DFT results

An O atom (bonded to 1 Ga and 2 Zn; 3.41 Å from the defect) at interstitial H (charge +1; as a hydroxyl; nearest metals Zn at 2.6 Å, In at 2.7 Å, In at 3.0 Å, In at 3.0 Å and In at 3.0 Å) in amorphous phase of In-Ga-Zn-O with 2:1:1 cation stoichiometry was studied in DFT-r2SCAN (remark: not checked against measurements; a learned potential made the glass; includes a lasting rearrangement of the glass; without the cell's charged background, about 0.2 eV higher per unit of positive charge; with the core hole its sign may differ), where its initial-state O 1s binding-energy shift (relative to its element's mean in the defect-free film) equals 0.20 eV and its initial-state O 1s binding-energy shift (relative to the same atom without the defect) equals 0.02 eV.
the reaction H2O* → OH* + H* on Rh(211) precovered with 1.7 (MeCp) per nm² (1.78 nm² cell) was studied in rev-vdW-DF2 (remark: this method missed its lab check on clean surfaces' barriers; the layer rearranges into a lower form than its reference; the layer has a lower arrangement that the search missed; counts from the reactant's rearranged layer), where its activation barrier from the adsorbed reactant equals 0.61 eV.
Within transition-state theory on HSE06-D3(BJ)//r2SCAN+rVV10 with a ωB97M-V cluster correction, the etch step Cl2(g) → Cl (held as an anion, near the surface but with no covalent bond to it) + Cl (on the site's neighbour Ge and the site's own Si), with the surface's Ge-Si (the named bond) parted (the first reaction of Cl2 near the Si-Ge dimer bond of (*Ge)2(*GeCl)SiCl) on Si0.5Ge0.5(100)-(2×1), with one Cl on each dimer atom (near the site: one Ge that starts bonded to Cl at 2.16, Si at 2.40, Si at 2.41 and Si at 2.46 Å, 1.22 nm² cell) (remark: r2SCAN+rVV10 missed its lab check on barriers; another bond may react more easily; one random arrangement of the alloy) is found to have a log10 of the rate of crossing the barrier in s⁻¹ (from the gas at 1 Torr, per free site, 25 °C) of -11.2, a log10 of the rate of crossing the barrier in s⁻¹ (from the gas at 1 Torr, per free site, 250 °C) of -5.3, a log10 of the rate of crossing the barrier in s⁻¹ (from the gas at 1 Torr, per free site, 600 °C) of -2.1, a log10 of the rate constant of crossing the barrier in s⁻¹ (from the adsorbed state, 25 °C) of -4.1 and a log10 of the rate constant of crossing the barrier in s⁻¹ (from the adsorbed state, 250 °C) of 2.6.
A vacancy–Si defect pair (V_B–Si_B) in c-BAs (in the lowest-energy configuration along its migration path) was studied in DFT-PBEsol (remark: not checked against measurements), where its relaxation volume (charge -2, Fermi level at the valence band top) equals 9.7 Å³ and its relaxation volume (charge -2, Fermi level at the conduction band bottom) equals 12.0 Å³.